{"compound": "LuIn2AlO6", "space_group": "R3", "method": "SevenNet-l3i5 (machine-learned potential)", "remark": "without LO-TO splitting", "highest Γ-point phonon frequency [cm^-1]": 619}
{"compound": "AlBN2", "space_group": "Pmm2", "system": "at 4.5 GPa", "method": "rev-vdW-DF2", "average volume per atom [Å³ per atom]": 10.6}